lithium nitride hydride (Li4NH) (I41/a, tetragonal) by r2SCAN → energy of formation -0.46 eV per atom
rubidium hexachloroplumbate (Rb2PbCl6) (Fm-3m, cubic), neutral V_Rb, 36-atom simulation cell by LDA → calculated widest gap near the Fermi level 1.092 eV, calculated gap between filled and empty levels 0.000 eV
ZrNb3C2N2 (P3m1, trigonal), (11-20) facet, thickness t = 6.1 Å by PBEsol → work function 3.89 eV
Si3Ge (Imm2, orthorhombic), (010) facet, hydrogen-terminated film, 19.3 Å thick by PBE → ionization potential 4.42 eV